DFT results

Within r2SCAN meta-GGA, La4Zn2S (C2/m) is found to have a g(EF) of 0.80 per eV per atom.
Within r2SCAN meta-GGA, YMgPt4Al2 (R-3m) is found to have a g(EF) of 0.43 per eV per atom.